clean β-Ga$_{2}$O$_{3}$(010), ordered monolayer of the phosphonic acid C12H27O3P (R-PO(OH)2 → RPO3H* + H*, R = dodecyl, H* on a surface anion), 1.46 molecules per nm², 1 per cell by rev-vdW-DF2 (remark: not checked against measurements; the uncoated surface has a lower, rebuilt form; protons moved, so the layer isn't quite the equation's product) → average reaction energy per adsorbate (uncoated surface and gas as reference, negative = favourable) -4.98 eV, area-normalised energy of reaction between the uncoated substrate and the vapour (negative when exothermic) -7.2 eV/nm²
hydroxylated monoclinic HfO$_{2}$(-111) with terminal and bridging OH densities of 2.3 and 2.3 nm⁻² respectively, band of the antisymmetric Hf-O stretch of O bonded to three Hf and Si (mixed with the skeletal bend at Si bonded to three Cl and two O; one mode per cell) at the reacting site after the step O-H* + SiCl4 → O-SiCl3* + HCl, 1.3 nm² cell by rev-vdW-DF2 (remark: such values missed their lab check in r2SCAN+rVV10; the product may have lower forms; less sure, as it couples to atoms that were held) → harmonic frequency ω 510 1/cm
alpha-GaN, $\mathrm{V_{Ga}}$–$\mathrm{Cd_{Ga}}$ center, net spin 0 μB at charge 0 and 1 μB at charge -1, in a metastable form at charge -1 by DD-r2SCAN + one-dimensional multiphonon theory with HSE06 coupling (remark: the same atoms are lower as another defect; a lower electronic state was found; depends on where the coupling is taken; such values missed their lab check badly, and real capture can be far faster) → direct multiphonon-emission cross section for conduction-band electron capture at room temperature, q = 0 2.7e-17 cm²
wurtzite AlN, $\mathrm{V_{N}}$–$\mathrm{Si_{Al}}$ center, charge 0, C3v symmetry, atom: the defect's Si, with 3 N as neighbours by r2SCAN → Einstein frequency along the stiffest axis (all other atoms fixed) 442 1/cm, Einstein wavenumber along the intermediate principal axis (all other atoms fixed) 410 1/cm, Einstein-oscillator wavenumber ν̃_E for one atom vibrating along its axis of smallest force constant in an otherwise rigid lattice 405 1/cm
(101) surface of α-cristobalite SiO$_{2}$ with 4.9 Q³ silanols/nm², band of the symmetric In-C stretch of CH3 bonded to In (one mode per cell) at the reacting site after the step Hf-O-H* + InMe3 → Hf-O-InMe2* + CH4 (earlier: HfCl4 binds at O-H and loses Cl as HCl, then H2O replaces the grafted group's Cl with OH, releasing HCl (three times)), 1.6 nm² cell by r2SCAN+rVV10 (remark: such values missed their lab check in r2SCAN+rVV10; the product may have lower forms) → harmonic frequency ω 486 1/cm, harmonic wavenumber with deuterium substituted for hydrogen 443 1/cm
elementary step Ru(C2H5)Cp(CO)2* → Ru(CH3CH)Cp(CO)2* + H* on the Ru(10-15) surface precovered with 8.9 CO species per nm², 1.69 nm² cell by harmonic transition-state theory on rev-vdW-DF2 (remark: this method missed its lab check on clean surfaces' barriers; any barrier to entering the layer is left out; may be too fast, as any rise to the separated fragments isn't counted) → log10 of the reactive sticking probability at 300 °C, assuming no blocking by the layer 0.0
amorphous mixed oxide of indium, gallium and zinc in the atomic proportions 1:3:2, O atom (neighbours Ga at 1.84 Å (which has 4 O), Zn at 1.93 Å (4 O), In at 2.15 Å (5 O)), defect-free, quenched sample 6, 1 eV broadening, energy scale calibrated to ZnO's measured peak by LAK with a full core hole on r2SCAN geometries (remark: such values missed their lab check; a learned potential made the glass) → O K-edge onset energy (σ = 0.25 Mb) 531.79 eV, intensity-weighted mean energy of the O K-edge absorption (528–548 eV) 538.45 eV, energy position of peak 1 of 3 in the O K-edge X-ray absorption near-edge structure 533.8 eV, hν at the 2nd of 3 O K-edge absorption maxima 541.1 eV, hν at O K-edge XAS peak 3 of 3 545.7 eV
hydroxylated α-Al2O3(0001), with 15.3 bridging OH per nm², reaction O-H* + O-AlH2(NEtMe2)* → (O)2AlH(NEtMe2)* + H2 (later ligand exchange; following O-H* + AlH3(NEtMe2) → O-AlH2(NEtMe2)* + H2; the grafted Al is bonded to one O and one OH of the surface), 1.37 nm² cell by r2SCAN+rVV10 (remark: the product probably has a lower form) → ZPE correction to the reaction energy, to the separated products -0.25 eV
amorphous mixed oxide of indium, gallium and zinc in the atomic proportions 1:4:1, O atom (neighbours Ga at 1.86 Å (which has 5 O), Zn at 1.96 Å (4 O), Ga at 1.98 Å (5 O), Ga at 2.22 Å (4 O); 2.44 Å from the defect) at interstitial H (charge -1; as H on metal; nearest metals Ga at 1.6 Å, Zn at 2.4 Å, Ga at 2.8 Å, Zn at 2.9 Å and Ga at 3.0 Å) by HSE06 on r2SCAN geometries (remark: such values missed their lab check; a learned potential made the glass; usually not the lowest form at this charge) → ¹⁷O quadrupolar coupling constant C_Q 2.92 MHz, electric field gradient asymmetry parameter 0.89
NiAl [Pm-3m], randomly placed Mo atoms on Ni sites, 11.8 per 100 lattice sites, or 24% of the Ni sites by r2SCAN on PBEsol geometries → N(E$_{F}$) 0.45 states/(eV atom)
amorphous indium-zinc oxide (1:1 In:Zn), O atom (bonded to 2 In and 2 Zn; 2.77 Å from the defect) at an O vacancy with one H 2.2 Å away (charge -1; as H on metal; the missing O was bonded to 2 In and 1 Zn; the metals nearest to the vacant site are In at 1.6 Å, In at 1.8 Å, Zn at 2.3 Å, In at 3.2 Å and In at 3.3 Å) by r2SCAN (remark: not checked against measurements; a learned potential made the glass; the structure isn't a minimum in HSE06; it may ionize in a larger cell; metals trap two of the electrons, and in HSE06 such forms are almost never as stable as charge +1; without the cell's charged background, about 0.2 eV higher per unit of positive charge; with the core hole its sign may differ) → initial-state contribution to the O 1s binding energy shift from the average over O atoms in the defect-free film -0.32 eV, initial-state O 1s core-level binding energy shift relative to the same atom in the defect-free structure 0.13 eV
Si$_{3}$Ge:Tl (P-4m2, [Tl] = 7.5×10²⁰ cm⁻³, 6.25% of Ge sites), ordered alloy, periodic array of neutral dopants, at the undoped r2SCAN lattice, no spin-orbit coupling by LAK on r2SCAN geometries (remark: the same calculation in HSE06 missed its lab check) → optical mass m$_{opt}$ of the pristine host in the rigid-band approximation (RBA) at equivalent hole doping 0.359 mₑ, unscreened intraband plasma energy ħω_p of the dopant-free host with the Fermi level rigidly shifted to the same hole density 1.70 eV
Si vacancy with added 3 H near the interface of nitrided SiO2 on 4H-SiC(11-20), 2.2 Å into the 4H-SiC from interface 1 by HSE06 (remark: one site in one model; the defect moves or rebonds away from this site; includes a wider rearrangement of the stack; not checked against measurements) → energy released on binding 3 free H atoms at constant charge +1 10.62 eV, energy released on binding 3 free H atoms at constant charge 0 11.85 eV, binding energy (positive if bound) relative to 3 free H atoms (Fermi level at mid-gap of 4H-SiC) 11.65 eV
a Si dangling bond (backed by two O and one Si) near the interface of SiO2 on Si0.75Ge0.25(110) strained to Si, 1.4 Å into the amorphous SiO2 from interface 1, total charge 0, reaction: Si-Cl + H2O → Si-OH + HCl by r2SCAN+rVV10 + transition-state theory with a kT/h prefactor (remark: one path at one site in one model; a higher saddle may be missing; not checked against measurements) → log₁₀ of the forward reaction rate (s⁻¹) including zero-point energy at 125 °C 0.0, log₁₀ of the forward reaction rate (s⁻¹) including zero-point energy at 400 °C 5.5, log10 k$_{r}$ (s⁻¹, ZPE-corrected, T = 125 °C) -1.7, log10 k$_{r}$ (s⁻¹, ZPE-corrected, T = 400 °C) 4.5
reaction Rh(C2H4)(Cp)* → Rh(Cp)* + C2H4* on Rh(100) by harmonic transition-state theory on RPBE//rev-vdW-DF2 (remark: the barrier may be far too high, as the path may not begin at the reactant's lowest pose) → log10 of the reverse rate constant in s⁻¹ at 300 °C, per site at unit coverages 2.5
CH$_{3}$CH$_{2}$OH* dissociation to CH$_{3}$CH$_{2}$O* and H* on the PhEt-covered Mo(110) surface (1.7 PhEt/nm²), 1.75 nm² cell, PhEt: ethylbenzene by optB88-vdW//rev-vdW-DF2 (remark: not checked against measurements; the search may have missed a lower arrangement of the layer) → reaction energy E$_{rxn}$, non-interacting separate adsorbates -1.63 eV